First-principles data

Compound & Symmetry & Theory & Volume [Å³/atom] \\
\hline
tetragonal Cu$_4$ScSe$_4$ & #121 & DFT (r2SCAN) & 20.3 \\
tetragonal Mg$_5$RhPt$_4$ & #123 & DFT (r2SCAN) & 15.2 \\
cubic Fr$_4$RbHg$_3$F$_{12}$ & #229 & DFT (r2SCAN) & 21.0 \\
orthorhombic KRhU$_2$S$_4$ & #63 & DFT (r2SCAN) & 23.1 \\
CaZn3Ge2 & C2/m & DFT (r2SCAN) & 18.6 \\
monoclinic Ti$_2$Rh$_2$Zn$_3$ & #12 & DFT (r2SCAN) & 14.7 \\
tetragonal YCuMg$_{14}$O$_{16}$ & #123 & DFT (r2SCAN) & 9.8 \\
monoclinic C$_{10}$H$_8$N$_6$O$_4$Tl$_2$ & #14 & r²SCAN+rVV10 & 11.1 \\